optB88-vdW//rev-vdW-DF2 run on elementary step CH2OH* → HCHO* + H* on the Al/Cu-terminated θ-CuAl2(101) surface (remark: the same calculation in rev-vdW-DF2 missed its lab check) finished: intrinsic activation energy of the surface step, from the adsorbed reactant = 0.61 eV